## the gas-phase reaction NHI2 → NHI + I
a collision-limit estimate on r²SCAN-D4//PBE0-D3(BJ) results
remark: not checked against measurements
log10 of an upper bound on the high-pressure rate constant in s⁻¹ (200 °C): 3.4
log10 of an upper bound on the high-pressure rate constant in s⁻¹ (300 °C): 5.7
log10 of an upper bound on the high-pressure rate constant in s⁻¹ (400 °C): 7.2

## gas-phase reaction Ga(NH2) → Ga + NH2
a collision-limit estimate on PBE0-D3(BJ) results
remark: not checked against measurements
log10 of an upper bound on the high-pressure rate constant in s⁻¹ (200 °C): -22.7
log10 of an upper bound on the high-pressure rate constant in s⁻¹ (300 °C): -16.0
log10 of an upper bound on the high-pressure rate constant in s⁻¹ (400 °C): -11.3

## gas-phase reaction Ru(CO)4(NH3) → Ru(CO)3(NH3) + CO
a collision-limit estimate on CCSD(T)//PBE0-D3(BJ) results
remark: not checked against measurements
log10 of an upper bound on the high-pressure rate constant in s⁻¹ (200 °C): 7.2
log10 of an upper bound on the high-pressure rate constant in s⁻¹ (300 °C): 9.1
log10 of an upper bound on the high-pressure rate constant in s⁻¹ (400 °C): 10.5

## gas-phase reaction VOCl3 → VOCl2 + Cl
a collision-limit estimate on PBE0-D3(BJ) results
remark: not checked against measurements
log10 of an upper bound on the high-pressure rate constant in s⁻¹ (200 °C): -17.0
log10 of an upper bound on the high-pressure rate constant in s⁻¹ (300 °C): -11.0
log10 of an upper bound on the high-pressure rate constant in s⁻¹ (400 °C): -6.8

## gas-phase reaction Ir(iPr-amd)(cod) → Ir(iPr-amd) + cod, cod: 1,5-cyclooctadiene, iPr-amd: N,N'-diisopropylacetamidinato
a collision-limit estimate on ωB97M(2)//PBE0-D3(BJ) results
remark: not checked against measurements
log10 of an upper bound on the high-pressure rate constant in s⁻¹ (200 °C): -33.4
log10 of an upper bound on the high-pressure rate constant in s⁻¹ (300 °C): -23.8
log10 of an upper bound on the high-pressure rate constant in s⁻¹ (400 °C): -17.1

## gas-phase reaction NiI2 → NiI + I
a collision-limit estimate on r²SCAN-D4//PBE0-D3(BJ) results
remark: not checked against measurements; spin-orbit coupling is treated only roughly
log10 of an upper bound on the high-pressure rate constant in s⁻¹ (200 °C): -15.2
log10 of an upper bound on the high-pressure rate constant in s⁻¹ (300 °C): -9.7
log10 of an upper bound on the high-pressure rate constant in s⁻¹ (400 °C): -5.8

## the gas-phase reaction Zr(NMe2)3(OAc) → Zr(NMe2)3 + OAc
a collision-limit estimate on PBE0-D3(BJ) results
remark: not checked against measurements; the functionals disagree widely
log10 of an upper bound on the high-pressure rate constant in s⁻¹ (200 °C): -37.7
log10 of an upper bound on the high-pressure rate constant in s⁻¹ (300 °C): -27.7
log10 of an upper bound on the high-pressure rate constant in s⁻¹ (400 °C): -20.7

## the gas-phase reaction B(NiPr2)3 → B(NiPr2)2 + NiPr2
a collision-limit estimate on ωB97M-V//PBE0-D3(BJ) results
remark: not checked against measurements
log10 of an upper bound on the high-pressure rate constant in s⁻¹ (200 °C): -21.8
log10 of an upper bound on the high-pressure rate constant in s⁻¹ (300 °C): -14.0
log10 of an upper bound on the high-pressure rate constant in s⁻¹ (400 °C): -8.6

## gas-phase reaction Mo(cod)(CO)4 → Mo(CO)4 + cod, cod: 1,5-cyclooctadiene
a collision-limit estimate on CCSD(T)//PBE0-D3(BJ) results
remark: not checked against measurements
log10 of an upper bound on the high-pressure rate constant in s⁻¹ (200 °C): -6.0
log10 of an upper bound on the high-pressure rate constant in s⁻¹ (300 °C): -1.4
log10 of an upper bound on the high-pressure rate constant in s⁻¹ (400 °C): 1.8

## the gas-phase reaction La(tBu)3 → La(tBu)2 + tBu
a collision-limit estimate on ωB97M(2)//PBE0-D3(BJ) results
remark: not checked against measurements
log10 of an upper bound on the high-pressure rate constant in s⁻¹ (200 °C): -5.4
log10 of an upper bound on the high-pressure rate constant in s⁻¹ (300 °C): -0.9
log10 of an upper bound on the high-pressure rate constant in s⁻¹ (400 °C): 2.2

## gas-phase reaction InF3(OMe2) → InF3 + Me2O
a collision-limit estimate on ωB97M(2)//PBE0-D3(BJ) results
remark: not checked against measurements
log10 of an upper bound on the high-pressure rate constant in s⁻¹ (200 °C): 4.3
log10 of an upper bound on the high-pressure rate constant in s⁻¹ (300 °C): 6.6
log10 of an upper bound on the high-pressure rate constant in s⁻¹ (400 °C): 8.2

## gas-phase reaction VBr4 → VBr3 + Br
a collision-limit estimate on ωB97M(2)//PBE0-D3(BJ) results
remark: not checked against measurements; the program warned about an electronic state
log10 of an upper bound on the high-pressure rate constant in s⁻¹ (200 °C): -12.6
log10 of an upper bound on the high-pressure rate constant in s⁻¹ (300 °C): -7.4
log10 of an upper bound on the high-pressure rate constant in s⁻¹ (400 °C): -3.7

## the gas-phase reaction PMe2F → PMe2 + F
a collision-limit estimate on PBE0-D3(BJ) results
remark: not checked against measurements
log10 of an upper bound on the high-pressure rate constant in s⁻¹ (200 °C): -36.0
log10 of an upper bound on the high-pressure rate constant in s⁻¹ (300 °C): -26.7
log10 of an upper bound on the high-pressure rate constant in s⁻¹ (400 °C): -20.2

## gas-phase reaction [Be(OH)2]2 → 2 Be(OH)2
a collision-limit estimate on ωB97M(2)//PBE0-D3(BJ) results
remark: not checked against measurements
log10 of an upper bound on the high-pressure rate constant in s⁻¹ (200 °C): -4.5
log10 of an upper bound on the high-pressure rate constant in s⁻¹ (300 °C): -0.4
log10 of an upper bound on the high-pressure rate constant in s⁻¹ (400 °C): 2.5

## gas-phase reaction HfFCl3 → HfFCl2 + Cl
a collision-limit estimate on PBE0-D3(BJ) results
remark: not checked against measurements
log10 of an upper bound on the high-pressure rate constant in s⁻¹ (200 °C): -38.0
log10 of an upper bound on the high-pressure rate constant in s⁻¹ (300 °C): -28.4
log10 of an upper bound on the high-pressure rate constant in s⁻¹ (400 °C): -21.7

## gas-phase reaction InH3(PMe3) → InH3 + PMe3
a collision-limit estimate on CCSD(T)//PBE0-D3(BJ) results
remark: not checked against measurements
log10 of an upper bound on the high-pressure rate constant in s⁻¹ (200 °C): 7.7
log10 of an upper bound on the high-pressure rate constant in s⁻¹ (300 °C): 9.3
log10 of an upper bound on the high-pressure rate constant in s⁻¹ (400 °C): 10.4

## the gas-phase reaction AlCl2(OSiMe3) → AlCl2 + OSiMe3
a collision-limit estimate on ωB97M(2)//PBE0-D3(BJ) results
remark: not checked against measurements
log10 of an upper bound on the high-pressure rate constant in s⁻¹ (200 °C): -42.1
log10 of an upper bound on the high-pressure rate constant in s⁻¹ (300 °C): -31.3
log10 of an upper bound on the high-pressure rate constant in s⁻¹ (400 °C): -23.8

## the gas-phase reaction Cu(triaz) → Cu + triaz, triaz: 1,3-diisopropyltriazenido
a collision-limit estimate on ωB97M-V//PBE0-D3(BJ) results
remark: not checked against measurements
log10 of an upper bound on the high-pressure rate constant in s⁻¹ (200 °C): -12.4
log10 of an upper bound on the high-pressure rate constant in s⁻¹ (300 °C): -7.3
log10 of an upper bound on the high-pressure rate constant in s⁻¹ (400 °C): -3.6

## gas-phase reaction W(CO)5(NH3) → W(CO)5 + NH3
a collision-limit estimate on ωB97M(2)//PBE0-D3(BJ) results
remark: not checked against measurements
log10 of an upper bound on the high-pressure rate constant in s⁻¹ (200 °C): 1.8
log10 of an upper bound on the high-pressure rate constant in s⁻¹ (300 °C): 4.6
log10 of an upper bound on the high-pressure rate constant in s⁻¹ (400 °C): 6.5

## the gas-phase reaction Ti(NiPr2)4 → Ti(NiPr2)3 + NiPr2
a collision-limit estimate on ωB97M(2)//PBE0-D3(BJ) results
remark: not checked against measurements
log10 of an upper bound on the high-pressure rate constant in s⁻¹ (200 °C): -4.8
log10 of an upper bound on the high-pressure rate constant in s⁻¹ (300 °C): 0.0
log10 of an upper bound on the high-pressure rate constant in s⁻¹ (400 °C): 3.3

## gas-phase reaction RhCp(CO)(SMe2) → RhCp(CO) + Me2S
a collision-limit estimate on ωB97M-V//PBE0-D3(BJ) results
remark: not checked against measurements; a ground state's spin is unsure
log10 of an upper bound on the high-pressure rate constant in s⁻¹ (200 °C): 1.2
log10 of an upper bound on the high-pressure rate constant in s⁻¹ (300 °C): 4.3
log10 of an upper bound on the high-pressure rate constant in s⁻¹ (400 °C): 6.5

## gas-phase reaction [CuI]2 → 2 CuI
a collision-limit estimate on ωB97M-V//PBE0-D3(BJ) results
remark: not checked against measurements
log10 of an upper bound on the high-pressure rate constant in s⁻¹ (200 °C): -7.7
log10 of an upper bound on the high-pressure rate constant in s⁻¹ (300 °C): -3.4
log10 of an upper bound on the high-pressure rate constant in s⁻¹ (400 °C): -0.4

## gas-phase reaction GaMe2(NHtBu) → GaMe2 + NHtBu
a collision-limit estimate on r²SCAN-D4//PBE0-D3(BJ) results
remark: not checked against measurements
log10 of an upper bound on the high-pressure rate constant in s⁻¹ (200 °C): -17.5
log10 of an upper bound on the high-pressure rate constant in s⁻¹ (300 °C): -10.9
log10 of an upper bound on the high-pressure rate constant in s⁻¹ (400 °C): -6.3

## the gas-phase reaction W(NtBu)2(OEt)2 → W(NtBu)2(OEt) + OEt
a collision-limit estimate on r²SCAN-D4//PBE0-D3(BJ) results
remark: not checked against measurements
log10 of an upper bound on the high-pressure rate constant in s⁻¹ (200 °C): -23.8
log10 of an upper bound on the high-pressure rate constant in s⁻¹ (300 °C): -15.8
log10 of an upper bound on the high-pressure rate constant in s⁻¹ (400 °C): -10.2

## gas-phase reaction SiF3(OAc) → SiF3 + OAc
a collision-limit estimate on ωB97M(2)//PBE0-D3(BJ) results
remark: not checked against measurements
log10 of an upper bound on the high-pressure rate constant in s⁻¹ (200 °C): -38.1
log10 of an upper bound on the high-pressure rate constant in s⁻¹ (300 °C): -28.0
log10 of an upper bound on the high-pressure rate constant in s⁻¹ (400 °C): -20.9

## gas-phase reaction Zr(NMe2)3(iPr-amd) → Zr(NMe2)3 + iPr-amd, iPr-amd: N,N'-diisopropylacetamidinato
a collision-limit estimate on ωB97M(2)//PBE0-D3(BJ) results
remark: not checked against measurements
log10 of an upper bound on the high-pressure rate constant in s⁻¹ (200 °C): -29.8
log10 of an upper bound on the high-pressure rate constant in s⁻¹ (300 °C): -20.9
log10 of an upper bound on the high-pressure rate constant in s⁻¹ (400 °C): -14.6

## the gas-phase reaction AlH2Me → AlH2 + Me
a collision-limit estimate on PBE0-D3(BJ) results
remark: not checked against measurements
log10 of an upper bound on the high-pressure rate constant in s⁻¹ (200 °C): -18.8
log10 of an upper bound on the high-pressure rate constant in s⁻¹ (300 °C): -12.4
log10 of an upper bound on the high-pressure rate constant in s⁻¹ (400 °C): -7.9

## gas-phase reaction MoCl5(OMe2) → MoCl5 + Me2O
a collision-limit estimate on r²SCAN-D4//PBE0-D3(BJ) results
remark: not checked against measurements
log10 of an upper bound on the high-pressure rate constant in s⁻¹ (200 °C): 11.2
log10 of an upper bound on the high-pressure rate constant in s⁻¹ (300 °C): 12.3
log10 of an upper bound on the high-pressure rate constant in s⁻¹ (400 °C): 13.1

## gas-phase reaction [ZnClI]2 → 2 ZnClI
a collision-limit estimate on CCSD(T)//PBE0-D3(BJ) results
remark: not checked against measurements
log10 of an upper bound on the high-pressure rate constant in s⁻¹ (200 °C): 6.9
log10 of an upper bound on the high-pressure rate constant in s⁻¹ (300 °C): 8.7
log10 of an upper bound on the high-pressure rate constant in s⁻¹ (400 °C): 10.0

## the gas-phase reaction Sc(SH)3 → Sc(SH)2 + SH
a collision-limit estimate on ωB97M(2)//PBE0-D3(BJ) results
remark: not checked against measurements
log10 of an upper bound on the high-pressure rate constant in s⁻¹ (200 °C): -24.4
log10 of an upper bound on the high-pressure rate constant in s⁻¹ (300 °C): -17.0
log10 of an upper bound on the high-pressure rate constant in s⁻¹ (400 °C): -11.9

## gas-phase reaction Ga(mmp) → Ga + mmp, mmp: 1-methoxy-2-methyl-2-propoxo
a collision-limit estimate on ωB97M(2)//PBE0-D3(BJ) results
remark: not checked against measurements
log10 of an upper bound on the high-pressure rate constant in s⁻¹ (200 °C): -30.9
log10 of an upper bound on the high-pressure rate constant in s⁻¹ (300 °C): -22.5
log10 of an upper bound on the high-pressure rate constant in s⁻¹ (400 °C): -16.6

## gas-phase reaction GaMe2(NCO) → GaMe2 + NCO
a collision-limit estimate on ωB97M(2)//PBE0-D3(BJ) results
remark: not checked against measurements
log10 of an upper bound on the high-pressure rate constant in s⁻¹ (200 °C): -32.7
log10 of an upper bound on the high-pressure rate constant in s⁻¹ (300 °C): -23.8
log10 of an upper bound on the high-pressure rate constant in s⁻¹ (400 °C): -17.6